Calculations on Ge on Y's site next to a vacancy of O in cubic Y2O3 [Ia-3] (charge -3, on the Y site with 6 O at 2.25 to 2.33 Å) with DFT (r2SCAN) yield a Bader charge of one Y atom 3.5 Å from the defect center of 2.14 e, a Bader charge of one Y atom 3.6 Å from the defect center of 2.15 e, a Bader charge of one O atom 3.6 Å from the defect center of -1.49 e, a mean Bader charge per atom for 2 O atoms lying 3.7 Å from the defect center of -1.48 e, a mean Bader charge per atom for 3 O atoms lying 3.9 Å from the defect center of -1.45 e and a Bader charge of one Y atom 4.0 Å from the defect center of 2.20 e. With r2SCAN+rVV10, we obtain for single Y atom on suspended graphene with a hexavacancy (one C6 ring missing) whose 6 rim atoms are each saturated with one F (at its adsorption site) a Bader partial charge of yttrium of 1.28 e, a Hirshfeld spin population of Y, N↑ − N↓ of 0.86 Bohr magnetons, a total spin moment M<sub>tot</sub> of 0.97 Bohr magnetons, a minimum Y–C distance of 2.20 angstrom and a minimum Y–F distance of 2.30 angstrom. Calculations on an extra Y atom in porous organosilicate glass (SiCOH) with two methyl groups to three Si (charge +2, mean over cells' lowest sites) with DFT (r2SCAN) (remark: the glass is a bond-switching model) yield a Bader partial charge of yttrium of 1.92 e and a total spin moment M<sub>tot</sub> of 1 Bohr magnetons. With DFT (r2SCAN), we obtain for interstitial Y in amorphous Ta<sub>75</sub>Si<sub>25</sub> (seeded in the largest open-volume sites and relaxed, site-averaged) (remark: a learned potential made the glass) an Y Bader charge at the local minimum of 1.31 e, an atomic volume of Y at its relaxed site from Bader analysis of 14.2 Å³, a magnetic moment on Y at its relaxed site of 0 Bohr magnetons and a first-neighbour distance of the Y atom at its local energy minimum of 2.70 angstrom.